Computed values

crystal & case & method & remark & C 1s core-level binding energy relative to EF (calibrated against one experimental peak) [eV] \\
\hline
p(2×1)-O/Mo(110) (0.5 ML, threefold hollow) & C atom (bonded to 2 H and 2 C; one of 2 alike) of intact adsorbed tricarbonyl(1,3-cyclohexadiene)ruthenium, adsorption density 0.89 nm⁻² & RPBE ΔSCF on r2SCAN+rVV10 geometries & its lab check passed, but had no case like this; a bond of the surface opens; the hole is probably overscreened in this small cell; a charge-transfer final state, so the main line may lie higher & 285.19 \\